amorphous InGaZnO_x (In/Ga/Zn molar ratio 5/1/6), O atom (neighbours Zn at 1.95 Å (which has 4 O), Zn at 1.96 Å (4 O), Zn at 1.98 Å (4 O), In at 2.30 Å (5 O)), defect-free, melt-quenched sample 4
functional: r2SCAN ΔSCF
remark: not checked against measurements; a learned potential made the glass
O 1s XPS binding energy shift vs. the mean over O atoms in the defect-free film: 0.31 eV

w-aluminum nitride, nitrogen-on-aluminum antisite (NAl), total magnetic moment 1 μB for q = +3 and 0 μB for q = +2, metastable configuration at q = +2
functional: DD-r2SCAN
remark: such values missed their lab check
lattice relaxation energy in charge state +3, starting from the relaxed structure of charge state +2: 0.90 eV
Huang–Rhys S of the final charge state +3 after a vertical transition at the geometry of charge state +2: 14
effective phonon energy at charge +3, +3/+2 configuration coordinate: 58 meV
lattice relaxation energy in charge state +2, starting from the relaxed structure of charge state +3: 0.92 eV
Huang–Rhys S of the final charge state +2 after a vertical transition at the geometry of charge state +3: 14
effective phonon energy at charge +2, +3/+2 configuration coordinate: 60 meV

zinc blende ZnSe (F-43m), arsenic substitutional on zinc (AsZn)
functional: DFT (r2SCAN)
number of unpaired spins in charge state +2: 1
number of unpaired spins in charge state +1: 0.0
number of unpaired spins in charge state 0: 1
number of unpaired spins in charge state -1: 0.0
on-site magnetic moment of As in the +2 charge state, integrated over the PAW sphere: 0.07 μB
on-site magnetic moment of As in the 0 charge state, integrated over the PAW sphere: 0.35 μB

aqueous cleavage of the Si-O bond of Si(OSi(OH)3)2(OH)-OSi(OH)3 (a cluster model of SiO2) by HF with H3O⁺, explicit solvation by 3 extra waters, 1 molar etchant in preassociated form, associative channel
functional: r2SCAN-D4/SMD//B3LYP-D4
remark: this method missed its lab check; the change with temperature is unreliable
decadic logarithm of the Eyring–Polanyi rate per bond in s⁻¹ at 80 °C with the pre-formed etchant complex at 1 mol dm⁻³: 2.1

ZnF2(110), reaction Zn* + 2 F* + pyridine(g) → Zn vacancy + ZnF2(py)(g) (py = pyridine) at a top Zn atom (originally bonded to 5 F), 1.65 nm² cell
functional: RPBE//r2SCAN+rVV10
remark: not checked against measurements
ΔE_rxn per atom removed (overall reaction): 1.06 eV

gaseous SiMe3F, name: fluorotrimethylsilane
functional: ωB97X-D3(BJ)
net Hirshfeld charge on the Si atom: 0.45 e
net charge on each methyl ligand from Hirshfeld population analysis: -0.08 e
net Hirshfeld charge on the F atom: -0.22 e

diamond(100) slab with O surface coverage of 23.7 atoms per square nanometre, built from the bare (2×1) surface with symmetric dimers, removal of one surface atom as CO(g), surface unit cell of 1.01 nm²
functional: rev-vdW-DF2//r2SCAN+rVV10
remark: not checked against measurements; a rebuilt layer, which a real surface needn't reach; an upper bound; r2SCAN+rVV10's magnetism here may be an artefact
minimum removal energy over the sites sampled, any ligands coming from the surface: 2.71 eV

pristine Mo(110), Mo(CO)6 adsorbed on a full inhibitor layer of acetylacetone (enol) (bound by Hacac → C5H7O2* + ½ H2; 3.3 per nm²), less one molecule per cell,, 1.54 nm² surface unit cell
functional: transition-state theory on rev-vdW-DF2//r2SCAN+rVV10
remark: not checked against measurements; with estimated vibrations
log10 of the first-order rate constant for molecular desorption in s⁻¹ at 150 °C: 12.8

gaseous BeBr⁺, singlet, cation of: beryllium monobromide
functional: ωB97X-D3(BJ)
zero point energy (ZPE): 0.054 eV
harmonic wavenumber (ω_e): 867 cm⁻¹

a-InGaZnO4 (low density, 5.24 g/cc), In atom (bonded to 5 O; 3.75 Å from the defect) at an O vacancy holding one H (charge -1; as H on metal; the missing O was bonded to 2 Ga and 1 Zn; nearest metals Ga at 1.7 Å, Ga at 1.8 Å, Zn at 3.1 Å, Zn at 3.3 Å and In at 3.4 Å)
functional: DFT (r2SCAN)
remark: such values missed their lab check, which had only other elements; a learned potential made the glass; metals trap two of the electrons, and in HSE06 such forms are almost never as stable as charge +1
¹¹⁵In quadrupolar coupling constant C_Q: 92 MHz
quadrupolar asymmetry parameter η_Q: 0.17

amorphous InGaZnO_x (In/Ga/Zn molar ratio 3/1/2), In atom (bonded to 4 O and 1 H; to 5 O without the defect; 1.88 Å from the defect) at interstitial H (charge -1; as H on metal; nearest metals Zn at 1.7 Å, In at 1.9 Å, In at 2.8 Å, Zn at 3.0 Å and Zn at 3.2 Å)
functional: HSE06 on r2SCAN geometries
remark: such values missed their lab check, which had only other elements; a learned potential made the glass; usually not the lowest form at this charge; includes a lasting rearrangement of the glass; the sign means little, as η is near 1
¹¹⁵In quadrupolar coupling constant C_Q: 339 MHz

4H-SiC (P63mc) doped with indium to 3.0×10²¹ cm⁻³ (6.25% of the carbon sites), periodic array of neutral dopants, site beside 4 Si (hexagonal), at the undoped r2SCAN lattice, site symmetry 3m
functional: DFT (r2SCAN)
remark: not checked against measurements; another form is close in energy, and other methods may prefer it
relative change in lattice parameter c on relaxing the cell: 3.541 %
fractional change in lattice spacing normal to c if the supercell were relaxed: 1.492 %
linear lattice dilation per unit dopant density: 7.19 Å^3
calculated shift in band-gap energy when only the dopants' lattice strain is included: -0.100 eV

α-quartz silica (P3221), defect pair of a hafnium substitutional on silicon and a hydrogen interstitial defect (Hf_Si–H_i), charge -1, atom: O with 1 Si at 1.63 Å and 1 Hf at 1.99 Å, 2.0 Å from the defect
functional: PBEsol ΔSCF on r2SCAN geometries
remark: such values missed their lab check
O 1s binding energy shift with respect to the pristine bulk: -3.00 eV

gaseous IrH(CO)3, name: tricarbonylhydridoiridium
functional: B2GP-PLYP-D3(BJ)//ωB97X-D3(BJ)
remark: not checked against measurements
IP_vert: 8.84 eV
adiabatic ionization energy: 8.76 eV
vertical electron affinity (VEA): 1.15 eV
AEA: 1.37 eV
anion VDE: 1.40 eV

the gas-phase dissociation OsO2F → OsO2 + F
functional: ωB97M-V//ωB97X-D3(BJ)
remark: not checked against measurements
bond dissociation energy D_0: 5.02 eV

clean α-Al2O3(0001), C atom (bonded to H and 2 C) of intact adsorbed acetylacetone (enol), surface concentration Γ = 0.73 nm⁻²
functional: PBEsol ΔSCF on r2SCAN+rVV10 geometries
remark: at best metastable, as a reacted form is lower; less sure, as electrons probably drifted into a level that the hole pulls down
C 1s XPS binding energy referred to the vacuum level of the surface before adsorption and calibrated to a single measured peak: 290.61 eV

Pca2_1 ZrO2 (111) slab in vacuum (2 cation layers), polarization along c, per 46 Å² cell: 4 H2O on each side, 1 H⁺ removed from the positive side and added to the negative side
functional: r2SCAN on r2SCAN+rVV10 geometries
remark: not checked against measurements
surface energy (mean of both faces, relative to the crystal and free H2O at 0 K): -0.3 J/m^2
ΔE vs. bulk m-phase (P21/c) and free H2O at 0 K: -182.3 meV per cation
energy of the uncleaved crystal above the bulk monoclinic phase (space group P21/c): 50.0 meV per cation
ΔE_ads per cell for H2O on the clean film (negative for exothermic adsorption): -8.885 eV

acid attack by aqueous H3O⁺ on the silicon nitride model cluster Si(OH)2F-NHSiH3 with hydrolysis of its Si–N bond, explicit solvation by 3 further H2O, 1 mol dm⁻³ etchant, by an associative mechanism
functional: r2SCAN-D4/SMD//B3LYP-D4
remark: this method missed its lab check; the change with temperature is unreliable; ωB97M-V's Si-N barriers are far below those from measured etch rates
per-bond log10 TST rate (rate in s⁻¹) for 1 M etchant at T = 80 °C: 4.4
per-bond log10 TST rate (rate in s⁻¹) for 1 M etchant at T = 160 °C: 4.1

single gas-phase pair of neutral V and Hg atoms, lowest-lying electronic state obtained
functional: scalar-relativistic r2SCAN
splitting between the two lowest-energy electron configurations found (R = 0.3 Å): 0.17 eV
splitting between the two lowest-energy electron configurations found (R = 0.35 Å): 0.80 eV
splitting between the two lowest-energy electron configurations found (R = 0.4 Å): 0.16 eV
splitting between the two lowest-energy electron configurations found (R = 0.45 Å): 0.48 eV
splitting between the two lowest-energy electron configurations found (R = 0.5 Å): 0.39 eV
splitting between the two lowest-energy electron configurations found (R = 0.6 Å): 0.12 eV

bilayer of a-HfO2 on top of a-SiO2, O atom (bonded to 2 Si at 1.62 to 1.69 Å and 1 Hf at 2.40 Å; 2.5 Å from the defect's centre; 0.8 Å into the amorphous SiO2 from the interface) at an O vacancy with added F (charge +1; 0.1 Å into the amorphous HfO2 from the interface) in a stack
functional: PBEsol ΔSCF on HSE06 geometries
remark: atoms' shifts narrowly missed their lab check; one small model of the interface; includes this model's interface dipole
O 1s CLS vs. mean BE inside defect-free a-HfO2: 2.85 eV
O 1s core-level shift in the initial-state approximation, relative to the average for atoms inside the amorphous HfO2 in the absence of the defect: 1.55 eV
final-state contribution to the O 1s core-level shift relative to the mean line inside defect-free amorphous HfO2: 1.30 eV

single cobalt adatom on Ta(110) whose surface layer is a quarter In
functional: transition-state theory on PBEsol with r2SCAN+rVV10's prefactor
remark: not checked against measurements; functionals disagree on its spin; the added element's arrangement is assumed; the prefactor is assumed, and may be tenfold off
k_ex per path, adatom ↔ surface atom (T = 25 °C): 0.29 s⁻¹
k_ex per path, adatom ↔ surface atom (T = 100 °C): 130 s⁻¹
k_ex per path, adatom ↔ surface atom (T = 250 °C): 130000 s⁻¹
k_ex per path, adatom ↔ surface atom (T = 400 °C): 5.8e+06 s⁻¹

gaseous RuF2(OH), name: difluoro(hydroxo)ruthenium
functional: CCSD(T)//ωB97X-D3(BJ)
remark: not checked against measurements; spin-contaminated
IP_vert: 10.42 eV

amorphous InGaZnO_x (In/Ga/Zn molar ratio 1/1/2), O atom (bonded to 3 In and 1 Ga; 3.39 Å from the defect) at interstitial H (charge +1; as a hydroxyl; nearest metals Zn at 2.3 Å, In at 2.6 Å, In at 2.8 Å, Ga at 2.8 Å and Zn at 3.3 Å)
functional: DFT (r2SCAN)
remark: not checked against measurements; a learned potential made the glass; without the cell's charged background, about 0.2 eV higher per unit of positive charge; with the core hole its sign may differ
O 1s BE shift (initial state only) vs. mean O BE of the defect-free film: 0.76 eV
initial-state O 1s core-level binding energy shift relative to the same atom in the defect-free structure: 0.04 eV

vapor-phase conversion of NbF5 to Nb(CH3CH(CH3)O)F4 by protonolysis with CH3CH(CH3)OH (byproduct HF)
functional: transition-state theory with Eckart tunneling on PW6B95-D3(BJ)//ωB97X-D3(BJ)
remark: the same calculation in ωB97M-V missed its lab check on rates; overstated, as the saddle lies below the reactants
common logarithm of the high-pressure limiting rate coefficient in cm³ molecule⁻¹ s⁻¹ at 100 °C: -14.6
common logarithm of the high-pressure limiting rate coefficient in cm³ molecule⁻¹ s⁻¹ at 200 °C: -14.7
common logarithm of the high-pressure limiting rate coefficient in cm³ molecule⁻¹ s⁻¹ at 300 °C: -14.8
common logarithm of the high-pressure limiting rate coefficient in cm³ molecule⁻¹ s⁻¹ at 400 °C: -14.8

CuAu-I AlGaAs2, lead substitutional on aluminum (PbAl), ordered alloy
functional: hybrid DFT (HSE06)
remark: this method missed its lab check on levels
no-phonon line energy for hole trapping by the defect in charge state 0: 1.48 eV
Franck–Condon shift for hole capture at charge 0: 0.22 eV
mean phonon energy ħω for hole capture at q = 0: 26 meV
lower bound on the Huang–Rhys factor S for hole capture in charge state 0: 8.6
classical NMP hole-capture barrier (initial charge state 0): 1.81 eV
PL band maximum ħω_max for radiative capture of a VBM hole in charge state 0: 1.26 eV

aqueous cleavage of the Hf-O bond of Hf(OH)3-OAl(OH)2(H2O) (a cluster model of doped or mixed HfO2) by HF2⁻, 3 extra explicit H2O, [etchant] = 1 M, incoming ligand coordinates to the metal first
functional: LC-ωPBE-D3(BJ)/SMD//B3LYP-D4
remark: this method missed its lab check; the change with temperature is unreliable; the metal has fewer neighbors than in many solids, so may react far more easily than its film; the metal may hold too few waters; ωB97M-V's barriers on metals are below measured ones; forms with a further bridge, which can be much lower, were left out
per-bond log10 TST rate (rate in s⁻¹) for 1 M etchant at T = 80 °C: 4.1

aqueous-phase complex formation step [BiF2(H2O)5]⁺ + F⁻ ⇄ [BiF3(H2O)4] + H2O
functional: PBE0-D3(BJ)/SMD//B3LYP-D4 with 12 explicit outer waters
remark: the same calculation in ωB97M-V/SMD missed its lab check; the method's mean absolute error on like measurements is 2.2 log units
log10 of the association constant at 25 °C: 1.9

exchange reaction HfI4(g) + Si2H6(g) → HfHI3(g) + SiH3SiH2I(g)
functional: PBE0-D3(BJ)//ωB97X-D3(BJ)
remark: not checked against measurements; the saddle lies below the separated products
ΔH‡(298 K) relative to separated reactants on the singlet surface: 78.3 kJ/mol

*CH3C(CH2)OH → *CH3C(CH)OH + *H on the Ni/Si-terminated NiSi(111) facet
functional: RPBE//rev-vdW-DF2
remark: not checked against measurements
energy change of the surface reaction, each species adsorbed on its own: -0.05 eV

BCl3* on Ir(111)
functional: rev-vdW-DF2
remark: this method missed its lab check
adsorption energy (negative values indicate binding): -1.26 eV
formation energy referenced to gas-phase HCl, BH3 and H2: -3.67 eV

SiO2 film on the Si(001) substrate in model 3, Si atom (bonded to 1 O at 1.64 Å and 3 Si at 2.33 to 2.35 Å; 2.9 Å from the defect's centre; 2.4 Å into the Si from the interface) at a regular Si-Si bond with added F (charge 0; spin moment 1 μB; 0.5 Å into the Si from the interface) in a stack
functional: HSE06 ΔSCF
remark: atoms' shifts narrowly missed their lab check; one small model of the interface; the mean of any spin-split line; the passivant doesn't stay bonded at the defect; the named bond stays whole, and another breaks; the frozen core made Si's shifts 12% too large in test molecules
Si 2p binding energy minus its mean over interior atoms of the silicon without the defect: 0.57 eV

the reaction P2* → 2 P* on Si-terminated NbSi2(10-12)
functional: rev-vdW-DF2
phosphorus–phosphorus distance in the transition structure (bond being broken): 2.85 Å
modulus of the imaginary harmonic frequency of the transition structure on a rigid slab: 99 cm⁻¹
Bader charge on the adsorbate in the transition state (net): -1.69 e
zero-point energy contribution to the forward activation barrier: -0.02 eV